{"formula": "orthorhombic intermetallic MgCu₅Ga₇", "sg": "Imm2", "xc": "r²SCAN", "elastic constant (C11) [GPa]": 154, "elastic constant (C12) [GPa]": 70.2, "elastic constant (C13) [GPa]": 74.6, "elastic constant (C22) [GPa]": 152, "elastic constant (C23) [GPa]": 78.9, "elastic constant (C33) [GPa]": 153}
{"formula": "orthorhombic barium gallium antimonide BaGa₂Sb₂", "sg": "Pnma", "xc": "r2SCAN+rVV10", "elastic constant (C11) [GPa]": 69.3, "elastic constant (C12) [GPa]": 21.4, "elastic constant (C13) [GPa]": 19.9, "elastic constant (C22) [GPa]": 90.6, "elastic constant (C23) [GPa]": 39.3, "elastic constant (C33) [GPa]": 73.9}
{"formula": "orthorhombic indium telluride In₂Te", "sg": "Cmcm", "xc": "r2SCAN+rVV10", "elastic constant (C44) [GPa]": 5.4, "elastic constant (C55) [GPa]": 10.5, "elastic constant (C66) [GPa]": 40.8}
{"formula": "hexagonal intermetallic Hf₃Co₂Au₃", "sg": "P6̄2m", "xc": "r²SCAN", "elastic constant (C11) [GPa]": 274, "elastic constant (C12) [GPa]": 112, "elastic constant (C13) [GPa]": 112, "elastic constant (C33) [GPa]": 234, "elastic constant (C44) [GPa]": 68.4}
{"formula": "monoclinic CaSnAs₂O₈", "sg": "C2/m", "xc": "r²SCAN", "elastic constant (C11) [GPa]": 82.1, "elastic constant (C12) [GPa]": 47.6, "elastic constant (C13) [GPa]": 31.9, "elastic constant (C22) [GPa]": 215, "elastic constant (C23) [GPa]": 55.5, "elastic constant (C33) [GPa]": 111}
{"formula": "triclinic VMgSiO₅", "sg": "P1", "xc": "r2SCAN+U", "elastic constant (C11) [GPa]": 283, "elastic constant (C12) [GPa]": 110, "elastic constant (C13) [GPa]": 71.3, "elastic constant (C22) [GPa]": 264, "elastic constant (C23) [GPa]": 85.4, "elastic constant (C33) [GPa]": 212}
{"formula": "orthorhombic intermetallic TiV₂Pt", "sg": "Ama2", "xc": "r²SCAN", "elastic constant (C11) [GPa]": 411, "elastic constant (C12) [GPa]": 122, "elastic constant (C13) [GPa]": 122, "elastic constant (C22) [GPa]": 297, "elastic constant (C23) [GPa]": 117, "elastic constant (C33) [GPa]": 303}
{"formula": "tetragonal yttrium iridium indium carbide Y₂IrInC", "sg": "P4/mmm", "xc": "r²SCAN", "elastic constant (C11) [GPa]": 177, "elastic constant (C12) [GPa]": 30.4, "elastic constant (C13) [GPa]": 80.3, "elastic constant (C33) [GPa]": 365, "elastic constant (C44) [GPa]": 48.2, "elastic constant (C66) [GPa]": 18.6}
{"formula": "tetragonal YBa₂O₃Br", "sg": "P4/nmm", "xc": "r²SCAN", "elastic constant (C11) [GPa]": 121, "elastic constant (C12) [GPa]": 54.8, "elastic constant (C13) [GPa]": 31.9, "elastic constant (C33) [GPa]": 75.6, "elastic constant (C44) [GPa]": 27.3, "elastic constant (C66) [GPa]": 52.8}
{"formula": "monoclinic barium molybdenum oxide BaMo₃O₁₀", "sg": "P2₁/c", "xc": "r²SCAN", "elastic constant (C46) [GPa]": -2.2}
{"formula": "monoclinic intermetallic Ba₂Ag₂Ga₃", "sg": "C2/m", "xc": "r²SCAN", "elastic constant (C11) [GPa]": 67.0, "elastic constant (C12) [GPa]": 30.8, "elastic constant (C13) [GPa]": 21.3, "elastic constant (C22) [GPa]": 79.2, "elastic constant (C23) [GPa]": 14.8, "elastic constant (C33) [GPa]": 62.0}
{"formula": "monoclinic intermetallic Pt₂Ag₅", "sg": "C2/m", "xc": "r²SCAN", "elastic constant (C44) [GPa]": 62.9, "elastic constant (C55) [GPa]": 36.7, "elastic constant (C66) [GPa]": 50.9, "elastic constant (C15) [GPa]": -17.6, "elastic constant (C25) [GPa]": -6.3, "elastic constant (C35) [GPa]": 19.8}
{"formula": "orthorhombic Bi₂SeS₂", "sg": "Immm", "xc": "r2SCAN+rVV10", "elastic constant (C44) [GPa]": 2.0, "elastic constant (C55) [GPa]": 31.0, "elastic constant (C66) [GPa]": 19.3}
{"formula": "K2CeAg2Se4", "sg": "C2/m", "xc": "r2SCAN+rVV10", "elastic constant (C46) [GPa]": 2.1}
{"formula": "orthorhombic intermetallic MgZr₅Ru₆", "sg": "Immm", "xc": "r²SCAN", "elastic constant (C44) [GPa]": 72.5, "elastic constant (C55) [GPa]": 116, "elastic constant (C66) [GPa]": 73.2}
{"formula": "Ca2AlNbO6", "sg": "P21/c", "xc": "r²SCAN", "elastic constant (C11) [GPa]": 328, "elastic constant (C12) [GPa]": 119, "elastic constant (C13) [GPa]": 121, "elastic constant (C22) [GPa]": 324, "elastic constant (C23) [GPa]": 119, "elastic constant (C33) [GPa]": 329}